DFT results

Compound  Symmetry  System  Method  Remark  Local spin population from Voronoi analysis [electrons]  p-orbital spin population in the atom's PAW sphere [electrons]  d-orbital spin population in the atom's PAW sphere [electrons]
monoclinic HfO2  P21/c  In on Hf's site next to S on O's site, charge 0, spin 1/2, on the O site with 3 Hf at a mean 2.08 Å, about C1 symmetry, nucleus: Hf with 7 O at 2.07 to 2.24 Å and 1 S at 2.82 Å, 2.82 Å from the atom with the most spin  HSE06  this charge is never the stable one  -0.009  -0.001  -0.009